Pt(001)/P4mm-BaTiO$_3$(001)/Pt(001) junction in short circuit, 17 cation planes thick, ending in BaO, fcc Pt strained to fit the film, abrupt single-domain model, with Ca in place of all the outermost cations at its top interface, polarized away from the top interface, reached by spontaneous reversal from the opposite polarity, planes counted from the interface that the polarization points away from by r²SCAN+rVV10 (remark: not checked against measurements) -> avg. cation Bader charge, cation plane no. 13 1.56 e, avg. cation Bader charge, cation plane no. 14 2.28 e, avg. cation Bader charge, cation plane no. 15 1.57 e, avg. cation Bader charge, cation plane no. 16 2.27 e, avg. cation Bader charge, cation plane no. 17 1.54 e
HF on Ru(0001) with 11.8 preadsorbed F atoms per nm², surface cell area 1.02 nm² by r²SCAN+rVV10//rev-vdW-DF2 (remark: the same calculation in rev-vdW-DF2 missed its lab check on clean surfaces; an adsorbed state may be short-lived; it binds differently on the clean surface) -> change in adsorbate binding energy from the clean surface (positive = weakened, negative = strengthened) -0.40 eV
SiHF$_3$ adsorbed on the Co/Si termination of CoSi$_2$(110) by optB88-vdW//rev-vdW-DF2 (remark: the same calculation in rev-vdW-DF2 missed its lab check) -> E$_{ad}$ (negative = bound) -0.29 eV, E$_{form}$ (ref. HF(g), SiH$_4$(g), H$_2$(g)) -4.36 eV
GaN(0001) with 75% of the surface Ga atoms terminated by NH$_2$ and 25% by NH$_3$, after adsorption of 7.6 HCl/nm², removal of one surface atom as GaCl3(g), 1.05 nm² surface cell by rev-vdW-DF2//r²SCAN+rVV10 (remark: not checked against measurements; a rebuilt layer, which a real surface needn't reach; an upper bound; the polar slab has an unscreened field) -> removal energy of the most easily removed site found, with surface species providing any ligands 3.48 eV
substitutional indium (In_Hf) near the interface in an amorphous HfO$_2$-on-In$_2$O$_3$ stack, both layers amorphous, at a depth of 2.2 Å in amorphous HfO$_2$ from interface 1, 6-fold coordinated by O by TASK (remark: one site in one model; a metastable level in HSE06; the same calculation in HSE06 missed its lab check) -> defect level (0/-1) above E$_V$ of a-In$_2$O$_3$ 0.33 eV
a bilayer of WSSe (Se-W-S from the bottom) on WSSe (S-W-Se from the bottom) midway between AbA BcB and AbA CaC stacking, under a vertical pressure of 8 GPa, sites lettered from the bottom, anions in capitals by DFT-LDA (remark: not checked against measurements) -> ΔE (ΔH under pressure) vs. AbA BcB stacking 67.45 meV per unit cell, vdW gap d$_{vdW}$ (atomic plane to atomic plane) 2.756 Å
pristine In$_{0.5}$Ga$_{0.5}$As(110), etch step *GaF + HF(g) → *GaF-F + H (on 1 As) (HF splitting its H-F bond; once the site has reacted with 1 HF), 1.46 nm² surface cell by r²SCAN+rVV10 (remark: its k-points omit Γ, so the gap may be too wide; the alloy is an ordered stand-in) -> highest occupied orbital energy of the initial slab on the absolute vacuum scale -5.59 eV, lowest unoccupied level of the slab relative to the vacuum level before reaction -3.93 eV
amorphous SiO2 on monolayer MoS2, O atom (bonded to 3 Si at 1.76 to 1.80 Å; 4.4 Å from the defect's centre; 5.5 Å into the amorphous SiO2 from the interface) at an O vacancy (charge +2; 1.8 Å into the amorphous SiO2 from the interface) in a stack by HSE06 ΔSCF on HSE06+D3(BJ) geometries (remark: atoms' shifts narrowly missed their lab check; one small model of the interface; includes a wider rearrangement of the stack) -> O 1s chemical shift relative to the same atom in the absence of the defect 3.32 eV
atomic Al adsorbed on Al-terminated Al3Ti(110) precovered with 10.7 C per nm², 1.4 nm² cell by rev-vdW-DF2 (remark: the surface itself rearranges; the layer rearranges into a lower form than its reference; the layer has a lower arrangement that the search missed; may include a further rebuilding of the surface) -> ΔΦ$_{ads}$ 0.07 eV, highest adsorbate normal-mode frequency (harmonic approximation) 292 cm^-1
substitutional gallium (Ga_Hf) near the interface in an amorphous HfO$_2$-on-InGa$_3$Zn$_2$O$_8$ stack, both layers amorphous, at a depth of 5.8 Å in amorphous HfO$_2$ from interface 2, 7-fold coordinated by O by r2SCAN meta-GGA (remark: one site in one model; one charge is only metastable; the glass itself may hold the carrier; includes a wider rearrangement of the stack; the same calculation in HSE06 missed its lab check) -> defect level (0/-1) above E$_V$ of a-InGa$_3$Zn$_2$O$_8$ -0.39 eV
(0001) face of beta-Si$_3$N$_4$ carrying 6.0 NH$_2$ sites and 6.0 NH sites per nm², band of the rock of NH2 bonded to Si (the higher in wavenumber of 2 such; one mode per cell) at the reacting site after the step Ru(dmbd)(CO)3 → Ru(dmbd)(CO)2* + CO (dmbd = 2,3-dimethylbutadiene), cell area 1.5 nm² by rev-vdW-DF2 (remark: such values missed their lab check in r2SCAN+rVV10; the product may have lower forms; less sure, as it couples to atoms that were held) -> harmonic normal-mode frequency 882 cm^-1
2H-AlN, complex formed by interstitial N and S replacing N, lowest formation energy configuration for each q by DD-r²SCAN (remark: the pair may not be bound; not checked against measurements) -> (0/+) charge transition level above the VBM 1.92 eV, pressure coefficient of ε(+1/0) − E$_V$ 5 meV/GPa, d[E$_C$ − ε(+1/0)]/dP 39 meV/GPa
clean (001)-oriented C54 TiSi$_2$ surface, F atom (bonded to Ti; one of 2 alike) of intact adsorbed TiF4, at a coverage of 0.64/nm² by r²SCAN+rVV10 (remark: the thin slab distorts; the surface is metastable, as it has a lower form) -> r(F-Ti) 1.80 Å, height relative to the topmost heavy atom of the surface before adsorption 3.0 Å
diamond cubic Si, complex formed by a substitutional Te impurity and a substitutional Se impurity, total spin moment of 0 μB in the +2 charge state and 1 μB in the +1 charge state by DD-r²SCAN (remark: such barriers missed their lab check, and real ones can be far lower) -> Marcus barrier for electron capture in charge state +2 1.12 eV
gaseous SeCl(NH2), name: amidochloroselenium by binary-encounter-Bethe (BEB) theory on G0W0 levels//ωB97X-D3(BJ) (remark: not checked against measurements) -> electron-impact ionisation rate coefficient for Maxwellian electrons at kT = 2 eV 4.1e-16 m³/s, electron-impact ionisation rate coefficient for Maxwellian electrons at kT = 3 eV 3e-15 m³/s, electron-impact ionisation rate coefficient for Maxwellian electrons at kT = 5 eV 1.8e-14 m³/s, electron-impact ionisation rate coefficient for Maxwellian electrons at kT = 10 eV 8.3e-14 m³/s
low-cristobalite SiO$_2$(101) carrying 4.9 single (Q³) SiOH groups per 100 Å², reaction O-SiH(NMe2)2* + NH3 → O-Si(NH2)(NMe2)2* + H2 (co-reactant's ligand exchange; following O-H* + SiH(NMe2)3 → O-SiH(NMe2)2* + HNMe2; the grafted Si is bonded to one O of the surface), 1.63 nm² supercell by r²SCAN+rVV10 (remark: this method missed its lab check on barriers; a higher saddle may lie on the way) -> activation energy from the adsorbed state 1.54 eV, relative energy of the TS (separated reactants = 0) 0.90 eV, E(TS) − E(adsorbed products) 1.15 eV
one Zr adatom on free-standing monolayer 1T-PtSe$_2$ with one Pt vacancy by r²SCAN+rVV10 (remark: not checked against measurements; may not be converged; the atom pulls one of the sheet's from its place; from below, a trap on the path costs more to leave; leaving the opening costs more) -> out-of-plane diffusion barrier across the sheet from the top side, from the landing site 6.19 eV, out-of-plane diffusion barrier across the sheet from the bottom side, from the landing site 0.85 eV
hydroxylated monoclinic HfO2(001), with 7.6 bridging OH per nm², Ta atom (in C8H24N4Ta; bonded to 4 N, and to 3 O of the surface) of the adsorbed product of the step O-H* + Ta(NMe2)5 → O-Ta(NMe2)4* + HNMe2, coverage 0.95 per nm² by PBEsol ΔSCF on r²SCAN+rVV10 geometries (remark: not checked against measurements; the product may have lower forms; less sure for a transition metal in a compound) -> Ta 4f7/2 binding energy shift with respect to the Ta atom bonded to 5 N in Ta(NMe2)5 vapour 1.00 eV
MgAl$_2$O$_4$ spinel (Fd-3m), Mn replacing Mg by r2SCAN meta-GGA -> minimum Mn–O interatomic distance in charge state +3 1.72 Å, off-center distance of the Mn dopant, charge state +3 0.01 Å, minimum Mn–O interatomic distance in charge state 0 2.00 Å, off-center distance of the Mn dopant, charge state 0 0.00 Å
reaction HfCp(NH)Cl3* + H* → HfCp(NH)Cl2* + HCl* on Hf/N-terminated HfN(100) by harmonic transition-state theory on RPBE//rev-vdW-DF2 (remark: only an estimate, as no saddle converged; a reactant or product has no intact minimum) -> log10 of the forward rate constant in site⁻¹ s⁻¹ at 200 °C and unit coverages -23.3, log10 of the forward rate constant in site⁻¹ s⁻¹ at 300 °C and unit coverages -16.8, log10 of the forward rate constant in site⁻¹ s⁻¹ at 400 °C and unit coverages -12.3
water-induced Si–Ge bond scission in aqueous Si(GeH$_3$)(OH)$_2$-GeH$_3$ (a molecular model of SiGe), etchant at 1 mol/L, no additional explicit waters, direct adduct-free path by ωB97M-V/SMD//B3LYP-D4 (remark: this method missed its lab check) -> reactant complex (RC) electronic energy relative to infinitely separated reactants -22.1 kJ mol⁻¹, E$_{rel}$(TS) vs. separated reactants, Si-O forming, Si-Ge breaking, H transferred 91.0 kJ mol⁻¹, electronic energy of the product complex relative to the isolated reactants -108.5 kJ mol⁻¹
the gas-phase protolysis MoCl2I2 + HI → MoClI3 + HCl by ωB97M-V//ωB97X-D3(BJ) -> κ$_{Eckart}$ (highest TS, 100 °C) 1, κ$_{Eckart}$ (highest TS, 200 °C) 1, κ$_{Eckart}$ (highest TS, 300 °C) 1, κ$_{Eckart}$ (highest TS, 400 °C) 1
one N atom replacing one O atom in amorphous In-Ga oxide (In:Ga atomic ratio 1:5), O site originally coordinated by two Ga at 1.86 and 1.89 Å and one In at 2.08 Å by HSE06 hybrid DFT (remark: a learned potential made the glass; not checked against measurements, and a related check on crystals missed; a single hole may be bound too weakly; one site in one model; includes a lasting rearrangement of the glass) -> (0/+) charge transition level below the CBM 2.17 eV, (0/+) charge transition level above the VBM 1.07 eV
CH(ads) → C(ads) + H(ads) on Ir(100) by harmonic transition-state theory on RPBE//rev-vdW-DF2 -> log10 k$_{fwd}$ (s⁻¹) at 200 °C 3.0, log10 k$_{fwd}$ (s⁻¹) at 300 °C 4.9, log10 k$_{fwd}$ (s⁻¹) at 400 °C 6.1, common logarithm of the rate constant of the back reaction in s⁻¹ per site, at 300 °C and unit coverages 5.0
amorphous phase of In-Ga-Zn-O with 2:1:3 cation stoichiometry, O atom (neighbours Zn at 1.86 Å (which has 4 O), Ga at 2.01 Å (5 O), Zn at 2.02 Å (4 O), Zn at 2.36 Å (4 O); 2.51 Å from the defect) at interstitial H (charge -1; as H on metal; nearest metals Zn at 1.6 Å, Zn at 1.7 Å, Zn at 2.8 Å, Zn at 2.8 Å and Ga at 3.0 Å) by HSE06 on r²SCAN geometries (remark: such values missed their lab check; a learned potential made the glass; usually not the lowest form at this charge) -> ¹⁷O quadrupolar coupling constant C_Q 3.88 MHz, η$_Q$ 0.16
an extra Sn atom in porous organosilicate glass (SiCOH) with two methyl groups to three Si, charge +1, mean over cells' lowest sites by r2SCAN meta-GGA (remark: this method missed its lab check; the glass is a bond-switching model) -> first-neighbour distance of the Sn atom 2.42 Å
hydroxylated hexagonal La2O3(0001), with 10.0 OH per nm², F atom (bonded to Mo, and to 2 La of the surface) of intact adsorbed MoF6, coverage 0.83 per nm² by HSE06 ΔSCF on r²SCAN+rVV10 geometries (remark: its lab check passed, but had no case like this; one of several forms of this termination; the surface is metastable, as it has a lower form; a bond of the surface opens; a little less sure, as it converged slowly) -> F 1s binding energy (referenced to the vacuum level of the adsorbate-free surface, calibrated to one measured line) 688.17 eV
the reaction cyclo[C(CH2CH3)(SiI2)CHCHCHCH]* → (EtCp)* + SiI2* on Ni/Si-terminated NiSi(010) (axes b < a < c) by optB88-vdW//rev-vdW-DF2 (remark: the same calculation in rev-vdW-DF2 missed its lab check; a lower path, on which other bonds change too, may exist; only an estimate, as no saddle converged) -> activation barrier relative to the adsorbed reactant 1.15 eV
amorphous In-Zn oxide (In:Zn = 1:5), Zn atom (bonded to 4 O; 3.54 Å from the defect) at an O vacancy (charge +2; the missing O was bonded to 2 In and 2 Zn; nearest metals In at 2.4 Å, In at 2.5 Å, Zn at 2.6 Å, Zn at 2.6 Å and Zn at 3.4 Å) by r2SCAN meta-GGA (remark: such values missed their lab check; a learned potential made the glass) -> ⁶⁷Zn C_Q -16.2 MHz, η$_Q$ 0.44
reaction NiCp(NO)* → Ni(NO)* + (Cp)* on Si-terminated NiSi2(111) precovered with 7.8 H per nm², surface cell area 1.15 nm² by harmonic transition-state theory on rev-vdW-DF2 (remark: this method missed its lab check on clean surfaces' barriers; the layer rearranges into a higher form than its reference, and a lower one may exist; the path may rise further; only an estimate, as no saddle converged; may be too fast, as any rise to the separated fragments isn't counted) -> log10 k$_{fwd}$ (s⁻¹) at 200 °C -0.6, log10 k$_{fwd}$ (s⁻¹) at 300 °C 1.8, log10 k$_{fwd}$ (s⁻¹) at 400 °C 3.5, log10 of the reactive sticking coefficient at 300 °C, neglecting site blocking by the layer -11.3
GeSe in the amorphous state, one H2O molecule, most favorable site in one cell, center to nearest glass atom 2.83 Å before insertion, shortest contact after insertion 2.36 Å for H–Se, no thermal motion by r²SCAN+rVV10 (remark: a learned potential made the glass) -> highest harmonic frequency of the guest (host atoms fixed) 3750 cm^-1, 2nd largest harmonic wavenumber of the guest species with the host immobilized 3460 cm^-1, rigid-host harmonic frequency ω of guest mode 3 (in descending order of frequency) 1570 cm^-1, 4th highest harmonic normal-mode frequency of the gas species with the glass network fixed 540 cm^-1, 5th highest harmonic normal-mode frequency of the gas species with the glass network fixed 390 cm^-1, 6th highest harmonic normal-mode frequency of the gas species with the glass network fixed 300 cm^-1
a single Ti adatom on Al(111) under 1.5% of biaxial tension by r²SCAN+rVV10 (remark: not checked against measurements) -> adatom migration barrier for hopping in the most favorable direction 0.168 eV, E$_{exch}$, barrier for swapping with a top-layer atom 0.730 eV